Calculations on Sc2MgSnC in P4/mmm with r2SCAN yield a density of states at the Fermi energy including spin-orbit interaction of 0.09 per eV per atom.